First-principles data

crystal & space group & system & theory & remark & E$_{pl}$ of the lowest plasmon mode (best-conducting or average polarization) [eV] \\
\hline
AlTi$_{4}$N$_{3}$ MAX phase & - & - & r²SCAN+rVV10, for the best-conducting or the mean polarisation & above a zero of ε1 at 1.25 eV that is too damped to count & 13.62 \\
Al1 Er1 Fe2 & Pmma & - & r²SCAN, for the best-conducting or the mean polarisation & above a zero of ε1 at 0.70 eV that is too damped to count & 14.95 \\
B4 Y1 Zr1 & P6/mmm & - & r²SCAN, for the best-conducting or the mean polarisation & above a zero of ε1 at 1.35 eV that is too damped to count & 19.50 \\
Bi1 Ge1 La1 & Cmcm & - & r²SCAN, for the best-conducting or the mean polarisation & above a zero of ε1 at 2.39 eV that is too damped to count & 13.84 \\
ScTc & Pmma & - & r²SCAN, for the best-conducting or the mean polarisation & above a zero of ε1 at 2.11 eV that is too damped to count & 10.80 \\
B2 ScAl & Pm-3m & - & r²SCAN+rVV10, for the best-conducting or the mean polarisation & above a zero of ε1 at 0.62 eV that is too damped to count & 14.60 \\
Ac1 Ca1 Zn2 & Fm-3m & - & r²SCAN, for the best-conducting or the mean polarisation & - & 11.34 \\
As1 Mn1 Ni6 & P4/mmm & - & r²SCAN+rVV10, for the best-conducting or the mean polarisation & above a zero of ε1 at 0.72 eV that is too damped to count & 17.16 \\
Mo3 N4 Zr1 & Pm-3m & - & r²SCAN, for the best-conducting or the mean polarisation & above a zero of ε1 at 2.87 eV that is too damped to count & 12.62 \\
Os1 Pb1 Sc2 & Fm-3m & - & r²SCAN, for the best-conducting or the mean polarisation & above a zero of ε1 at 0.74 eV that is too damped to count & 12.96 \\
Bi1 Te1 Ti3 & P2$_{1}$/m & - & r²SCAN, for the best-conducting or the mean polarisation & - & 17.26 \\
Ir1 Sc3 Zn2 & P-3m1 & - & r²SCAN, for the best-conducting or the mean polarisation & above a zero of ε1 at 1.36 eV that is too damped to count & 13.89 \\
C36 Laves phase MgNi$_{2}$ & - & - & r²SCAN, for the best-conducting or the mean polarisation & above a zero of ε1 at 3.70 eV that is too damped to count & 11.37 \\
Al1 Cu1 Ni1 & Cmcm & - & r²SCAN, for the best-conducting or the mean polarisation & above a zero of ε1 at 2.67 eV that is too damped to count & 16.91 \\
TiNiSi-type LaPdSn & - & - & r²SCAN, for the best-conducting or the mean polarisation & above a zero of ε1 at 0.90 eV that is too damped to count & 12.46 \\
Pu2ZnGa3 & P63/mmc & - & r²SCAN, for the best-conducting or the mean polarisation & above a zero of ε1 at 1.20 eV that is too damped to count & 13.97 \\
YNi3Si2 & C2/m & - & r²SCAN, for the best-conducting or the mean polarisation & above a zero of ε1 at 1.32 eV that is too damped to count & 17.61 \\
Nb2 Te1 & C2/m & - & r²SCAN, for the best-conducting or the mean polarisation & above a zero of ε1 at 0.41 eV that is too damped to count & 19.58 \\
Ta4W & I4/m & wavelength: 1064, thickness: 10 & PBEsol, for the best-conducting or the mean polarisation & above a zero of ε1 at 1.92 eV that is too damped to count & 22.42 \\
Nb5 O9 Sr2 & P4/mmm & - & r²SCAN+rVV10, for the best-conducting or the mean polarisation & above a zero of ε1 at 0.90 eV that is too damped to count & 13.41 \\
In5 Ir1 Sr1 & P4/mmm & - & r²SCAN, for the best-conducting or the mean polarisation & above a zero of ε1 at 0.89 eV that is too damped to count & 11.76 \\
CaCu5-type YFe$_{5}$ & - & - & r²SCAN, for the best-conducting or the mean polarisation & - & 8.54 \\
As1 C2 Sc4 & Cmcm & wavelength: 633, thickness: 10 & PBEsol, for the best-conducting or the mean polarisation & above a zero of ε1 at 0.51 eV that is too damped to count & 16.87 \\
Ga3 Ge1 & Fm-3m & - & r²SCAN, for the best-conducting or the mean polarisation & - & 14.68 \\